| Compound | Symmetry | Functional | Result |
|---|---|---|---|
| Lu<sub>4</sub>CO<sub>2</sub>Se<sub>2</sub> | R-3m, rhombohedral | rev-vdW-DF2 | theoretical density 9.62 g/cc |
| elpasolite Rb2NaAlF6 | Fm-3m | r2SCAN meta-GGA | theoretical density 3.93 g/cc; ΔE vs. competing phases -46 meV/atom; cohesive energy 4.60 eV atom⁻¹ |